Simulation summary

[r²SCAN molecular dynamics] graphite(0001) surface, one impact of a neutral 36 eV Ar atom, incident along the normal, aimed at a point 0.1 Å from the middle of the widest gap between the top atoms, on a line that passes 1.32 Å from C at the top and 1.36 Å from C at the top, slab at 0 K (remark: one trajectory, not a mean): kinetic energy of the retained atoms at the end of the 198 fs run = 15.37 eV, ΔE_pot at end of run (198 fs) = 9.20 eV, energy lost to the surrounding solid (modeled as damping) by the end of the simulation at 198 fs = 7.43 eV
[r²SCAN molecular dynamics] clean Pt(111) surface, one impact of a neutral 6.8 eV Xe atom, incident at 45° from the normal, on a line that passes 1.17 Å from Pt at the top and 1.94 Å from Pt at the top, slab at 0 K (remark: one trajectory, not a mean): kinetic energy of the retained atoms at the end of the 400 fs run = 1.30 eV, ΔE_pot at end of run (400 fs) = 1.05 eV, energy lost to the surrounding solid (modeled as damping) by the end of the simulation at 400 fs = 0.76 eV
[r²SCAN molecular dynamics] clean monoclinic HfO2(-111) surface, one impact of a neutral 25 eV H atom, incident along the normal, aimed at a point 0.1 Å from the highest Hf atom, on a line that passes 1.69 Å from O at the top and 0.10 Å from Hf 0.9 Å below the top, slab at 0 K (remark: one trajectory, not a mean): kinetic energy of the retained atoms at the end of the 71 fs run = 0.14 eV, ΔE_pot at end of run (71 fs) = 0.42 eV, energy lost to the surrounding solid (modeled as damping) by the end of the simulation at 71 fs = 0.00 eV
[r²SCAN molecular dynamics] F-passivated 2×1 Si(100) surface with each dimer atom capped by a single F, one impact of a neutral 15 eV Ar atom, incident along the normal, aimed at a point 0.1 Å from the highest Si atom, on a line that passes 0.59 Å from F 1.5 Å above the top and 0.10 Å from Si at the top, slab at 0 K (remark: one trajectory, not a mean): kinetic energy of the retained atoms at the end of the 352 fs run = 3.73 eV, ΔE_pot at end of run (352 fs) = 7.06 eV, energy lost to the surrounding solid (modeled as damping) by the end of the simulation at 352 fs = 3.72 eV